According to GGA-PBEsol, KBiHf₂O₆ (space group Amm2) has a conduction-band effective mass of 1.07 mₑ.